{"compound": "FeNi2", "space_group": "P-62m, no. 189", "system": "neutral H interstitial defect, Fe-rich case, periodic cell with 27 atoms", "method": "AM05", "remark": "doubtful: it includes the strain energy of another functional's geometry", "formation energy [eV]": -0.25}